Simulation summary

Calculations on Sc2TiN3 (Cmmm) with PBEsol+DMFT yield a maximum PM-phase persistent d-shell moment of 0.093 μB, an instantaneous d-shell moment (maximum over sites) of 1.383 μB and a quasiparticle mass enhancement of 1.139. With PBEsol+DMFT, we obtain for C12H12Br4CuN2 (P-1) (in the C12H12Cl4CuN2 lattice) a maximum PM-phase persistent d-shell moment of 0.051 μB, an instantaneous d-shell moment (maximum over sites) of 0.353 μB and a quasiparticle mass enhancement of 1.015. With PBEsol+DMFT, we obtain for MoSn2S3Se3 (R3) a maximum PM-phase persistent d-shell moment of 0.255 μB, an instantaneous d-shell moment (maximum over sites) of 1.822 μB and a quasiparticle mass enhancement of 1.127. Calculations on HfTi2Se6 (C2/m) (-1.6% biaxial strain in the (001) plane) with PBEsol+DMFT yield a maximum PM-phase persistent d-shell moment of 0.072 μB, an instantaneous d-shell moment (maximum over sites) of 1.476 μB and a quasiparticle mass enhancement of 1.112. With PBEsol+DMFT, we obtain for YMnRh2 (Pmmm) a maximum PM-phase persistent d-shell moment of 4.011 μB and an instantaneous d-shell moment (maximum over sites) of 4.104 μB. Calculations on Ruddlesden–Popper Sr3V2O7 (+1.2% axial strain in the [100] direction) with PBEsol+DMFT yield a maximum PM-phase persistent d-shell moment of 0.497 μB, an instantaneous d-shell moment (maximum over sites) of 1.580 μB and a quasiparticle mass enhancement of 1.763. Calculations on Heusler Co2FeIn (Fm-3m) with PBEsol+DMFT yield a maximum PM-phase persistent d-shell moment of 2.677 μB and an instantaneous d-shell moment (maximum over sites) of 2.853 μB. Calculations on HfVMo2N4 (P3m1) with PBEsol+DMFT yield a maximum PM-phase persistent d-shell moment of 0.518 μB, an instantaneous d-shell moment (maximum over sites) of 1.798 μB and a quasiparticle mass enhancement of 1.461. Calculations on MnFe2MgN (P4/mmm) (+2% biaxial strain in the (001) plane, other dimensions held) with PBEsol+DMFT yield a maximum PM-phase persistent d-shell moment of 2.194 μB and an instantaneous d-shell moment (maximum over sites) of 2.754 μB. Calculations on LuCuO3 (R-3c) with PBEsol+DMFT yield a maximum PM-phase persistent d-shell moment of 0.127 μB, an instantaneous d-shell moment (maximum over sites) of 0.951 μB and a quasiparticle mass enhancement of 1.348. With PBEsol+DMFT, we obtain for B2 CoFe (Pm-3m) (+3% isotropic strain within the (110) plane) a maximum PM-phase persistent d-shell moment of 2.376 μB and an instantaneous d-shell moment (maximum over sites) of 2.657 μB. With PBEsol+DMFT, we obtain for Al6Pd5Ni (Immm) a maximum PM-phase persistent d-shell moment of 0.046 μB, an instantaneous d-shell moment (maximum over sites) of 0.918 μB and a quasiparticle mass enhancement of 1.035.